DFT results

Calculations on Gd4BiSbN4 [P4/mmm] (on the lattice of Gd4BiSbO4) with DFT-PBEsol yield an electronic DOS in a window of about ±0.2 eV centered on the Fermi energy of 0.539 states/eV per atom, a spin polarization near the Fermi level of 51.04 %, a Voigt–Reuss–Hill shear modulus of 19.68 GPa, a Young's modulus (Voigt–Reuss–Hill average) of 52.61 GPa, an elastic stiffness c11 of 88.92 GPa and an elastic stiffness c12 of 52.92 GPa.

Calculations on Cu2 S1 Sn1 Te3 Zn1 [Cm] with PBEsol+D3(BJ) yield an electronic DOS in a window of about ±0.2 eV centered on the Fermi energy of 0.104 states/eV per atom.

Calculations on C4 Cr1 Hf1 Ti2 [C2/m] with DFT-r2SCAN yield an electronic DOS in a window of about ±0.2 eV centered on the Fermi energy of 0.279 states/eV per atom, a spin polarization near the Fermi level of 53.50 % and a max. atomic spin moment m_s of 1.986 μB.

With mBEEF, we obtain for Ge3 Ir2 [C2/c] (keeping the Co2Ge3 lattice) an electronic DOS in a window of about ±0.2 eV centered on the Fermi energy of 0.254 states/eV per atom.